Simulation summary

formula	space group	case	functional	remark	net p-electron spin within the atom's projector augmented-wave sphere [electrons]
ordered Hf₀.₅Zr₀.₅O₂	Pc, monoclinic	W replacing Hf paired with the H interstitial, polar orthorhombic phase, Hf and Zr in alternate (001) planes, charge 0, spin 1/2, about C1 symmetry, nucleus: O with 1 Hf at 2.10 Å, 1 H at 2.11 Å, 2 Zr at 2.15 to 2.26 Å and 1 W at 2.22 Å, 2.22 Å from the atom with the most spin	hybrid DFT (HSE06)	-	-0.003
α-Al₂O₃	R3̄c, rhombohedral	C replacing Al paired with F replacing O, charge +1, spin 1/2, about C1 symmetry, nucleus: O with 1 C at 1.39 Å and 3 Al at 1.97 to 2.19 Å, 1.39 Å from the atom with the most spin	hybrid DFT (HSE06)	-	0.042
monoclinic HfO₂	-	Sr replacing Hf paired with Ti replacing Hf, charge -1, spin 1/2, about C1 symmetry, nucleus: O with 1 Ti at 1.86 Å, 1 Hf at 2.12 Å, 1 O at 2.12 Å and 1 Sr at 2.50 Å, 2.12 Å from the atom with the most spin	hybrid DFT (HSE06)	this charge is never the stable one	0.324
monoclinic ZrO2	P21/c	Os on Zr's site, charge 0, spin 1, about C1 symmetry, nucleus: O with 3 Zr at 2.07 to 2.15 Å, 2.81 Å from the atom with the most spin	hybrid DFT (HSE06)	-	0.018